r2SCAN+rVV10 gives a ferroelectric Pca2_1 Hf$_{0.5}$Zr$_{0.5}$O$_{2}$(001) film sandwiched between Mo(110) electrodes under short-circuit conditions (8 cation planes thick, ordered alloy, bcc Mo strained to fit the film, abrupt single-domain model, polarization counted from cubic fluorite, with Al in place of the metal of the electrode's first plane at its top interface, polarized toward the top interface, at the interface that the polarization points away from) (remark: not checked against measurements) an areal number density of film O to electrode Mo contacts of 18.9 per nm², a smallest interatomic separation between film-side O and electrode-side Mo of 2.08 Å, an average O–Mo contact length (O in the film, Mo in the electrode) of 2.19 Å, an areal number density of film Hf to electrode Mo contacts of 12.6 per nm², a smallest interatomic separation between film-side Hf and electrode-side Mo of 2.93 Å and an average Hf–Mo contact length (Hf in the film, Mo in the electrode) of 3.39 Å.